DFT results

crystal & system & method & remark & thermodynamic threshold (T = 0 K) [eV] \\
\hline
the gas-phase dissociative ionization e⁻ + Cu(acac)(C2Me2) → Cu(C2Me2)⁺ + acac + 2 e⁻ & C2Me2: 2-butyne, acac: acetylacetonato & r2SCAN-D4//ωB97X-D3(BJ) & not checked against measurements & 10.66 \\